When an O atom (bonded to 1 In and 2 Zn; 3.60 Å from the defect) at interstitial H (charge +1; as a hydroxyl; nearest metals Zn at 2.4 Å, In at 2.7 Å, In at 2.9 Å, Zn at 2.9 Å and In at 2.9 Å) in amorphous InGaZnO4 is calculated with HSE06 on r²SCAN geometries (remark: such values missed their lab check; a learned potential made the glass; includes a lasting rearrangement of the glass), the C_Q (e²qQ/h) of ¹⁷O is 5.48 MHz.